| Compound | System | Method | Remark | Result |
|---|---|---|---|---|
| supported Zn_6 cluster on bare α-Al2O3(0001) | putative global minimum, unreacted with the surface | r2SCAN+rVV10 | this method missed its lab check; the flat form isn't level | per-atom dissociation energy of the supported cluster into isolated adatoms 0.76 eV; E_detach (one atom to an isolated adatom) 1.53 eV; energy per atom above the bulk-metal reference 0.55 eV; energy released per atom on forming the adsorbed cluster from free gas-phase atoms (positive if exothermic) 1.14 eV; reaction energy for dissociation into adsorbed fragments of 4 and 2 atoms 2.11 eV; reaction energy for dissociation into adsorbed fragments of 3 and 3 atoms 2.35 eV |
| supported Ru_2 cluster on bare GaAs(110) | lowest-energy configuration found, surface reaction allowed | r2SCAN+rVV10 | this method missed its lab check; an atom lies within the surface; it reacts with the surface, and a lower structure may well be missing | per-atom dissociation energy of the supported cluster into isolated adatoms 0.55 eV; energy per atom above the bulk-metal reference 1.93 eV; energy released per atom on forming the adsorbed cluster from free gas-phase atoms (positive if exothermic) 4.74 eV |
| Ag_4/α-cristobalite SiO2(101), F coverage 4.9 per nm² | putative global minimum, unreacted with the surface | r2SCAN+rVV10 | this method missed its lab check | per-atom dissociation energy of the supported cluster into isolated adatoms 1.20 eV; E_detach (one atom to an isolated adatom) 2.07 eV; energy per atom above the bulk-metal reference 1.73 eV; energy released per atom on forming the adsorbed cluster from free gas-phase atoms (positive if exothermic) 1.45 eV; reaction energy for dissociation into adsorbed fragments of 2 and 2 atoms 1.27 eV |
| cluster of 2 Pd atoms on the clean W termination of WC(0001) | putative global minimum, unreacted with the surface | RPBE | the same calculation in r2SCAN+rVV10 missed its lab check | per-atom dissociation energy of the supported cluster into isolated adatoms 0.00 eV; E_detach (one atom to an isolated adatom) 0.00 eV; energy released per atom on forming the adsorbed cluster from free gas-phase atoms (positive if exothermic) 3.79 eV |
| cluster of 3 Rh atoms on the 2×1-reconstructed Ge(100) surface with one H adsorbed on each dimer atom | lowest-energy configuration found, surface reaction allowed | r2SCAN+rVV10 | this method missed its lab check; it reacts with the surface, and a lower structure may well be missing | per-atom dissociation energy of the supported cluster into isolated adatoms 1.12 eV; energy per atom above the bulk-metal reference 0.77 eV; energy released per atom on forming the adsorbed cluster from free gas-phase atoms (positive if exothermic) 5.02 eV |
| Pt3 cluster on Ir(111) | putative global minimum, unreacted with the surface | PBEsol | the same calculation in r2SCAN+rVV10 missed its lab check | per-atom dissociation energy of the supported cluster into isolated adatoms 0.36 eV; E_detach (one atom to an isolated adatom) 0.72 eV; energy per atom above the bulk-metal reference 0.66 eV |
| Ru5 cluster on freestanding monolayer MoS2 with one in 16 top S atoms missing | putative global minimum, unreacted with the surface | PBEsol | the same calculation in r2SCAN+rVV10 missed its lab check; each separated part has a vacancy of its own | per-atom dissociation energy of the supported cluster into isolated adatoms 0.13 eV; reaction energy for dissociation into adsorbed fragments of 3 and 2 atoms 0.78 eV |
| Ni_4 cluster on monolayer WS2 | putative global minimum, unreacted with the surface | HSE06+D3(BJ)//r2SCAN+rVV10 | the same calculation in r2SCAN+rVV10 missed its lab check; the program warned about an electronic state | per-atom dissociation energy of the supported cluster into isolated adatoms 0.12 eV |
| Mo_4 cluster on monolayer WSe2 | putative global minimum, unreacted with the surface | PBEsol | the same calculation in r2SCAN+rVV10 missed its lab check; rests on an intact structure that is metastable against reacting with the surface | per-atom dissociation energy of the supported cluster into isolated adatoms 2.79 eV; E_detach (one atom to an isolated adatom) 4.04 eV; energy per atom above the bulk-metal reference 3.37 eV; energy released per atom on forming the adsorbed cluster from free gas-phase atoms (positive if exothermic) 3.75 eV; reaction energy for dissociation into adsorbed fragments of 2 and 2 atoms 3.50 eV |
| In_4 supported on the 0.25 ML (2×2) phase of hcp-bound O on Ru(0001) | putative global minimum, unreacted with the surface | RPBE | the same calculation in r2SCAN+rVV10 missed its lab check | per-atom dissociation energy of the supported cluster into isolated adatoms -0.05 eV; E_detach (one atom to an isolated adatom) -0.17 eV; energy released per atom on forming the adsorbed cluster from free gas-phase atoms (positive if exothermic) 2.33 eV; reaction energy for dissociation into adsorbed fragments of 2 and 2 atoms -0.18 eV |
| cluster of 3 Sn atoms on the clean Ti termination of TiN(111) | putative global minimum, unreacted with the surface | RPBE | the same calculation in r2SCAN+rVV10 missed its lab check; a much lower form may have been missed; the program warned about an electronic state; the slab's magnetism may be an artefact | per-atom dissociation energy of the supported cluster into isolated adatoms 0.11 eV; E_detach (one atom to an isolated adatom) 0.07 eV |
| In5 cluster on Mo(110) | putative global minimum, unreacted with the surface | r2SCAN+rVV10 | this method missed its lab check; a larger cell may hold a lower, longer shape | per-atom dissociation energy of the supported cluster into isolated adatoms 0.23 eV; E_detach (one atom to an isolated adatom) 0.27 eV; energy released per atom on forming the adsorbed cluster from free gas-phase atoms (positive if exothermic) 3.57 eV; reaction energy for dissociation into adsorbed fragments of 3 and 2 atoms 0.39 eV |
| Ni_6 cluster on monolayer MoSe2 | putative global minimum, unreacted with the surface | rev-vdW-DF2 | the same calculation in r2SCAN+rVV10 missed its lab check | per-atom dissociation energy of the supported cluster into isolated adatoms 0.16 eV; energy per atom above the bulk-metal reference 1.71 eV |
| a 3-atom Ag cluster on Cu(111) | lowest form found, unreacted with the surface | r2SCAN+rVV10 | this method missed its lab check | per-atom dissociation energy of the supported cluster into isolated adatoms 0.10 eV; E_detach (one atom to an isolated adatom) 0.18 eV; energy per atom above the bulk-metal reference 0.35 eV; energy released per atom on forming the adsorbed cluster from free gas-phase atoms (positive if exothermic) 2.82 eV |
| supported Ta_5 cluster on bare TiC(100) | putative global minimum, unreacted with the surface | r2SCAN+rVV10 | this method missed its lab check; rests on an intact structure that is metastable against reacting with the surface | per-atom dissociation energy of the supported cluster into isolated adatoms 0.97 eV; E_detach (one atom to an isolated adatom) 0.83 eV; energy per atom above the bulk-metal reference 1.64 eV; energy released per atom on forming the adsorbed cluster from free gas-phase atoms (positive if exothermic) 6.66 eV; reaction energy for dissociation into adsorbed fragments of 3 and 2 atoms 2.31 eV |
| 2-atom Ni cluster on bare NiSi(010), in the setting Pnma, whose b is the shortest axis | lowest-energy configuration found, surface reaction allowed | RPBE | the same calculation in r2SCAN+rVV10 missed its lab check; may include a change of the surface itself; it reacts with the surface, and a lower structure may well be missing; the thin slab distorts; the surface is metastable, as it has a lower form | per-atom dissociation energy of the supported cluster into isolated adatoms -0.02 eV; energy per atom above the bulk-metal reference -0.56 eV; energy released per atom on forming the adsorbed cluster from free gas-phase atoms (positive if exothermic) 4.69 eV |